Simulation summary

scandium at a Σ5 coincidence-site-lattice symmetric tilt boundary in fcc Cu, (210) plane and [001] tilt axis (substitutional (Cu replaced), solute loading 1.17 atoms per nm²) was studied in LAK + Landauer transport (remark: the same calculation in r2SCAN missed its lab check on pure metals' clean boundaries; the solute changed the boundary's structure; may not be converged), where its RA_doped − RA_clean equals 0.083 fΩ m², its area-specific resistance equals 0.228 fΩ m², its mean electron reflectivity equals 20.9 % and its ballistic Landauer conductance per unit area equals 0.9136 ×10¹⁵ S/m².
Within r2SCAN+rVV10, thiophene adsorbed on Co(0001), with a full layer of H in fcc hollows (adsorbed without dissociation, 1.19/nm²) (remark: at best metastable, as a reacted form is lower in r2SCAN+rVV10) is found to have a smallest interatomic distance between non-bonded adsorbate S and surface Co atoms of 3.82 Å.